Compound, Space group, Theory, Remark, θ_D from the mean sound velocity [K]
Ba2ZrTiO6, Fm-3m, PET-OMAD-S (machine-learned potential), -, 551.1
Co3Re, Imm2, PET-OMat-S (machine-learned potential), -, 430.6
InAl2GaO6, R3, MACE-MPA-0+D3(BJ) (machine-learned potential), -, 664.5
Na2LiBi3S6, C2/m, PET-OMat-S (machine-learned potential), -, 244.1
lithium trisulfide (Li2S3), Cmc2_1, MACE-MPA-0 (machine-learned potential), -, 252.6
GeSi4C, P3m1, PBEsol, -, 514.7
Ag6LiInS4, I222, PET-OMat-S (machine-learned potential), doubtful: it relaxed to a cell whose proportions differ from the given one's by over 8%, 95.87
TcNi3, Pm-3m, PBEsol, -, 444.9
ScInAlGaO6, R3, MACE-MPA-0 (machine-learned potential), -, 590.1
Cu3Ni, Pm-3m, PET-OMat-S (machine-learned potential), -, 377.6
RbSrAu10, P6/mmm, SevenNet-0 (machine-learned potential), -, 136.8
AlAg, P4/mmm, EAM (force field), -, 277.9
SnSiO4, P21, rigid-ion Morse (force field), doubtful: it relaxed to a cell whose proportions differ from the given one's by over 8%, 363.9
Hf3MoN4, Pmn21, PET-OMat-S (machine-learned potential), -, 539.9
CsSrBr2Cl, Pm, rev-vdW-DF2, -, 159.2
CsRb4Ca2As3, I4/mmm, PET-MAD-S 1.6+D3(BJ) (machine-learned potential), -, 199.8
ordered CaSe0.25S0.75, Pm-3m, r2SCAN, -, 429.8
ordered GaP0.4As0.6, Imm2, PET-OMAD-S+D3(BJ) (machine-learned potential), -, 343.4
Zr3WO8, P1, SevenNet-0 (machine-learned potential), -, 433.5
Pb4Te2SSe, Pmmm, PBEsol, -, 197.9
β-Al2TiO5, Cmcm, r2SCAN, -, 813.3
Cd3HgZn4Se8, R3m, MACE-MPA-0 (machine-learned potential), -, 195.9
ordered MgSe0.5S0.5, Cm, PBEsol, -, 280.9
Y2Re4SiGeC2, Amm2, PET-OMat-S (machine-learned potential), -, 340.1